First-principles data

[ωB97X-D3(BJ)] gas-phase protolysis Ir(EtCp)(chd) + CH3OH → Ir(CH3O)(chd) + EtCpH, EtCpH: 1-ethylcyclopentadiene, chd: 1,3-cyclohexadiene: length of the newly formed Ir–O bond in the first product = 1.88 Å, MBO of the newly formed Ir–O bond in product 1 = 0.93, partial atomic charge (Hirshfeld) on Ir in product 1 = 0.20 e, length of the newly formed H–C bond in the second product = 1.11 Å, Mayer's bond order for the new hydrogen-carbon bond in the second-listed product = 0.92
[rev-vdW-DF2] Si-terminated IrSi(011) slab with one W atom substituted for Si in its uppermost atomic plane, lattice constants ordered b < a < c: height of the tungsten atom over the uppermost atoms of the pristine surface = 0.41 Å, off-site relaxation distance of tungsten = 0.41 Å, shortest d(W–Ir) = 2.47 Å, shortest d(W–Si) = 2.79 Å, QTAIM charge of W = 0.83 e, largest host-lattice atomic displacement u_max = 0.11 Å
[rev-vdW-DF2 on r²SCAN+rVV10 geometries] organosilicate glass (SiCOH) with one methyl group to each Si (modelled as Si22C22O33H66), reaction Si-O + HF → Si-F + H-O of one molecule with one Si-O bond, lowest found in a search over such bonds (remark: barely checked against measurements; the glass is a bond-switching model; probably about 0.2 eV too low, to judge by coupled cluster on molecules; a higher saddle may lie on the way): TS energy (relative to the isolated molecule and bare glass) = 0.55 eV
[LAK on r²SCAN geometries] Ga2O3 (amorphous), O atom (bonded to 3 Ga; 2.72 Å from the defect) at an O vacancy holding one H (charge -1; as H on metal; the missing O was bonded to 3 Ga; nearest metals Ga at 1.1 Å, Ga at 1.6 Å, Ga at 2.5 Å, Ga at 3.1 Å and Ga at 3.4 Å) (remark: such values missed their lab check; a learned potential made the glass; metals trap two of the electrons, and in HSE06 such forms are almost never as stable as charge +1): NQCC C_Q for ¹⁷O = 6.09 MHz
[r²SCAN] interstitially incorporated Na in amorphous MgSiO3, defect charge +1, ensemble average over cells (remark: not checked against measurements; a learned potential made the glass): barrier to diffuse 10 Å from its lowest-energy site = 2.25 eV
[optB88-vdW//rev-vdW-DF2] Rh(Me-amd) adsorbed on Si-terminated MnP-type RhSi(011) (axes b < a < c), Me-amd: N,N'-dimethylacetamidinate (remark: the same calculation in rev-vdW-DF2 missed its lab check): formation energy relative to Rh(s), CH4(g), NH3(g) and H2(g) = 2.82 eV
[DD-RSH-CAM] AlSb (F-43m), interstitial Mg (remark: a lower state may be missing; a further charge may be stable; this method missed its lab check): maximum stable charge state, q_max = 2 e
[LC-ωPBE-D3(BJ)/SMD//B3LYP-D4 with no outer waters] aqueous conversion of [YF3(H2O)4] (capped octahedral, singlet) to [YF3(H2O)3] (octahedral, singlet), atom balance closed with H2O(liq) (remark: not checked against measurements): ΔG° at 25 °C = -8.8 kJ/mol
[r²SCAN + transition-state theory] oxygen vacancy (V_O) in amorphous indium zinc oxide with In:Zn = 1:2, averaged over samples (remark: a learned potential made the glass; not checked against measurements): log10 D_eff [cm²/s] (T = 100 °C, E_F = CBM, trapping at q = 0) = -17.3, log10 D_eff [cm²/s] (T = 200 °C, E_F = CBM, trapping at q = 0) = -13.9, log10 D_eff [cm²/s] (T = 300 °C, E_F = CBM, trapping at q = 0) = -11.8, log10 D_eff [cm²/s] (T = 400 °C, E_F = CBM, trapping at q = 0) = -10.3
[HSE] ZrO2 (polar orthorhombic, No. 29) doped with Nb on 6.25% of cation sites and N on 3.12% of anion sites, cell and ions relaxed to zero stress, single Zr30Nb2O62N2 SQS cell (remark: not checked against measurements): K_VRH = 201 GPa, polycrystalline shear modulus in the Hill approximation = 107 GPa
[r²SCAN] amorphous InGaZnO4 with a low mass density of 5.24 g cm⁻³, O atom (bonded to 2 In and 1 Ga; 2.40 Å from the defect) at interstitial H (charge -1; as H on metal; nearest metals Ga at 1.6 Å, Ga at 2.5 Å, In at 2.7 Å, Ga at 3.2 Å and Ga at 3.8 Å) (remark: not checked against measurements; a learned potential made the glass; usually not the lowest form at this charge; without the cell's charged background, about 0.2 eV higher per unit of positive charge; with the core hole its sign may differ): initial-state O 1s core-level binding energy shift relative to the O average in the defect-free film = -0.59 eV, O 1s binding energy shift in the initial-state approximation, relative to the same atom without the defect = -0.09 eV
[HSE] wurtzite gallium nitride, Ga-site Ag, ground-state structure at each charge state q (remark: a doubtful electronic state; it may have changed its form; not checked against measurements): thermodynamic transition level ε(-1/-2) relative to the valence band maximum under -2% biaxial strain in the (001) plane = 1.958 eV, thermodynamic transition level (-1/-2) relative to the valence band maximum, uniaxial stress along [100] giving -1% strain, energetically preferred orientation = 1.860 eV
[r²SCAN+rVV10] polar orthorhombic (Pca21) HfO2 with Ce on 6.25% of the cation sites, (001) film at -2% biaxial strain, one quasi-random Hf30Ce2O64 cell: average Bader charge of Ce = 2.41 e, average Bader charge of Hf = 2.73 e, average Bader charge of O = -1.35 e
[LC-ωPBE-D3(BJ)/SMD//B3LYP-D4] reaction of aqueous OH⁻ with Si(OSiH3)(SiH3)2-H (a cluster model of the native oxide on silicon) that breaks the Si-H bond, 3 extra explicit H2O, [etchant] = 1 M, associative pathway (remark: this method missed its lab check; in ωB97M-V/SMD it lies below a neighboring minimum, so is no barrier from that side): Gibbs free energy difference ΔG at 25 °C of transition state 1 (Si-O formation accompanied by H transfer) with respect to the sum of the isolated reactants = 38.0 kJ/mol
[r²SCAN] N_O in the Ti3AlC(001)–m-HfO2(001)–Ti3AlC(001) capacitor stack, 1.7 Å from the terminating plane of the electrode at interface 1, local bonding 2 Hf + 1 Ti, density per area 7.5×10¹³ cm⁻² (remark: one site in one model; the defect moves or rebonds away from this site; not checked against measurements): defect formation energy for electrons exchanged with the electrode Fermi level, with respect to N2 and O2 molecules = 2.45 eV
[harmonic transition-state theory on RPBE//rev-vdW-DF2] formation of N(CH3)2* and SiCl3* from SiCl3N(CH3)2* on (10-11)-oriented hexagonal MoSi2 with a terminating Si layer: 300 °C reverse rate constant per site at unit coverages, log10(k/s⁻¹) = -3.8, log10 of the reactive sticking probability at 300 °C = -23.6
[r²SCAN] one F atom replacing one O atom in amorphous In-Ga-Zn oxide (In:Ga:Zn atomic ratio 1:1:2), at an O site with original bond lengths of 1.86 and 1.88 Å (Ga–O) and 1.99 Å (Zn–O) (remark: a learned potential made the glass; not checked against measurements; one site in one model; the ion has left its site, so it's more like an interstitial near a neutral vacancy; includes a lasting rearrangement of the glass): (+/-) thermodynamic transition level below the conduction band edge = -0.73 eV
[rev-vdW-DF2] hydroxylated α-Al2O3(0001) surface with 15.3 bridging OH groups per nm², band of the bend of OH bonded to two Al and Hf (mixed with the bend of OH bonded to two Al; the highest in wavenumber of 3 such; one mode per cell) at the reacting site after the step O-H* + Hf(OMe)4 → O-Hf(OMe)3* + MeOH, A_cell = 1.4 nm² (remark: not checked against measurements; the product may have lower forms): surface-normal component of the infrared intensity per cell = 67 km/mol
[HSE06 + transition-state theory with a kT/h prefactor] oxygen vacancy near the a-SiO2/a-InGaZnO4 interface, 0.1 Å into the amorphous SiO2 from interface 2, total charge 0, reaction: the O vacancy + H2 → 2 H on its cations (remark: one path at one site in one model; not checked against measurements): log10 of the forward rate constant (s⁻¹) from the ZPE-corrected barrier at 125 °C = -3.9, log10 of the forward rate constant (s⁻¹) from the ZPE-corrected barrier at 400 °C = 3.2, log10 k_r (s⁻¹, ZPE-corrected, T = 125 °C) = -15.0, log10 k_r (s⁻¹, ZPE-corrected, T = 400 °C) = -3.4
[PBEsol on HSE06 geometries] c-silicon, substitutional Pt dopant, charge -1, spin 1/2, about C1 symmetry, nucleus: Si with 4 Si at 2.35 to 2.36 Å, 5.97 Å from the atom with the most spin, mean of 2 alike (remark: not the lowest state that a search found; the ground state is unsure): integrated spin magnetization in the atom's Voronoi volume = 0.026 electrons
[LC-ωPBE-D3(BJ)/SMD//B3LYP-D4] reaction in water in which HO2⁻ oxidizes the Ge–Si bond of Ge(OSiH3)2(SiH3)-SiH3 (a molecular model of SiGe underneath its native oxide), microsolvated by 3 additional H2O, c(etchant) = 1 mol/L, oxidation in multiple steps (remark: this method missed its lab check; no saddle was found, so a constrained structure stands in for it): G_rel(TS2) at 25 °C (Ge–Si bond rupture, isolated reactants = 0) = 19.2 kJ/mol
[HSE] Si dangling bond (three O back bonds) near the SiO2/Si(110) interface (model 2), depth in a-SiO2 = 3.5 Å, relative to interface 1 (remark: one site in one model; one charge is only metastable; this method missed its lab check): vertical CTL (-1 → 0) referenced to the Si VBM = 0.68 eV, energy gained by relaxing the defect in charge state 0 from the geometry of charge state -1 = 1.30 eV, configuration-coordinate difference ΔQ between the 0 and -1 charge states = 2.1 amu^½ Å
[HSE] interstitial O in amorphous In-Ga oxide (In:Ga = 1:5), at a site where it rests at charge 0 as a peroxide ion, with O bonded to Ga at 1.96 Å, Ga at 1.98 Å, and O bonded to In at 2.06 Å, In at 2.26 Å, Fermi level at the conduction band minimum, against ½O2 (remark: a learned potential made the glass; not checked against measurements, and a related check on crystals missed; a single hole may be bound too weakly; one site in one model): ΔE_f (charge -1) = 0.13 eV
[HSE06+rVV10 on r²SCAN+rVV10 geometries] one Au adatom on unsupported graphene with a hexagonal hexavacancy, one whole carbon ring taken out (remark: the same calculation in r2SCAN+rVV10 missed its lab check): adsorption energy at the most stable site, relative to the isolated atom (positive = bound) = 5.64 eV, energy at the most stable site relative to an adatom on the pristine sheet = -5.33 eV